1. LaAgGa6 (P4/mmm), neutral La vacancy, 32-atom cell, from the pure elements: hybrid DFT (HSE06) (remark: doubtful: it includes the strain energy of another functional's geometry) E_f 3.91 eV
2. TiTa2Fe3 (P4/mmm), neutral Fe vacancy (14-fold site), 24-atom cell, from the pure elements: r²SCAN+rVV10 (remark: doubtful) E_f 1.89 eV
3. NaHgF₃ (R3c), v_Na×, 40-atom supercell, elemental reference states: DFT-PBEsol E_f 5.30 eV
4. G-phase Ti₆Ni₇Al₁₆, Ni_Al× (12-fold site), 29-atom supercell, elemental reference states: r²SCAN+rVV10 (remark: doubtful: it includes the strain energy of another functional's geometry) E_f 0.45 eV
5. Ba₄BiSe₂ (I4₁/amd), Biᵢ×, 28-atom supercell, elemental reference states: r²SCAN+SOC E_f -1.67 eV
6. NbW₇ (R3̄m), Nb_W× (site 2 of 3), Nb-rich limit, 32-atom supercell: DFT (r2SCAN) E_f -0.25 eV
7. Hf₅C₃Sn₂ (P1̄), Sn_Hf× (site 2 of 3), 30-atom supercell, elemental reference states: r²SCAN+D3(BJ)+SOC (remark: doubtful: it includes the strain energy of another functional's geometry) E_f 4.63 eV
8. Zr3Co2Ga4 (P-6), neutral Co-on-Ga antisite (12-fold site), 27-atom cell, from the pure elements: MACE-MPA-0 (machine-learned potential) E_f 1.22 eV
9. ZrCoCu4 (F-43m), neutral Co vacancy, 24-atom cell, from the pure elements: SevenNet-0 (machine-learned potential) E_f 0.85 eV
10. Sr₂ScRuO₆ (R3̄), v_O×, 30-atom supercell, elemental reference states: DFT (r2SCAN) (remark: not the ground state) E_f 4.22 eV
11. InAl4P5 (I-4m2), neutral In vacancy, 50-atom cell, from the pure elements: PET-OMat-S (machine-learned potential) E_f 3.73 eV
12. MgTe (P42/mnm), neutral Te vacancy, 32-atom cell, Mg-rich: hybrid DFT (HSE06) (remark: doubtful: it includes the strain energy of another functional's geometry) E_f 1.87 eV
13. FePd₃ (P6₃/mmc), Fe_Pd×, Fe-rich limit, 24-atom supercell: r²SCAN+rVV10 (remark: doubtful: it includes the strain energy of another functional's geometry) E_f 0.09 eV
14. InGa₅P₂As₄ (Cm), In_Ga× (site 2 of 5), 36-atom supercell, elemental reference states: hybrid DFT (HSE06) (remark: doubtful: it includes the strain energy of another functional's geometry) E_f 0.37 eV
15. cubic perovskite cesium cadmium chloride, v_Cl×, 35-atom supercell, elemental reference states: DFT-PBEsol E_f 2.45 eV
16. Al₄PAsSb₂ (I4̄), v_Al×, 40-atom supercell, elemental reference states: r²SCAN+D3(BJ) E_f 3.78 eV
17. Hf6VSb2 (P31m), neutral Hf vacancy (14-fold site), 27-atom cell, from the pure elements: hybrid DFT (HSE06) (remark: doubtful: it includes the strain energy of another functional's geometry) E_f 0.75 eV
18. YBiO₂F₂ (P4̄m2), Y_Bi×, 24-atom supercell, elemental reference states: DFT-PBEsol E_f -6.42 eV
19. ScCo₄Al₈ (I4/mmm), v_Al× (next to 5 Al, 4 Co and 1 Sc), 26-atom supercell, elemental reference states: DFT (LDA) (remark: doubtful: it includes the strain energy of another functional's geometry) E_f 2.37 eV
20. MgZn₆O₇ (Imm2), v_O× (site 3 of 4), 28-atom supercell, elemental reference states: DFT-PBEsol E_f 3.81 eV
21. TlGeI3 (Pnma), neutral Ge vacancy, 40-atom cell, from the pure elements: GAM (remark: doubtful: it includes the strain energy of another functional's geometry) E_f 1.74 eV
22. YbCoIn5 (P4/mmm), neutral Co vacancy, 28-atom cell, from the pure elements: MACE-MPA-0 (machine-learned potential) E_f 0.40 eV
23. Mg₆Ga₅N (R3̄c), Ga_Mg×, 24-atom supercell, elemental reference states: GAM (remark: doubtful: it includes the strain energy of another functional's geometry) E_f 0.39 eV
24. NiIn2Te4 (I-4), neutral Ni-on-In antisite (site 1 of 2), 35-atom cell, from the pure elements: PET-OMat-S (machine-learned potential) E_f 0.80 eV